Calculated properties

When a neutral N interstitial in GaAlBN3 (Cmc21) (24-atom cell) is calculated with HISS (remark: doubtful), the calculated maximum gap around the Fermi energy is 2.727 eV.